Calculated properties

* alpha-GeTe: AM05 incompressibility 39 GPa; vs observed: bulk modulus 49.9 GPa
* rocksalt LiI: LAK incompressibility 20 GPa; vs observed: bulk modulus 18.8 GPa (NaCl type, mean cation polyhedral modulus, equals crystal's by symmetry)
* Ti3NbIn2 in P-3m1: r2SCAN meta-GGA incompressibility 119 GPa
* Rb in Im-3m: r2SCAN meta-GGA incompressibility 3 GPa; vs observed: bulk modulus 2.61 GPa (isothermal, diamond anvil cell XRD)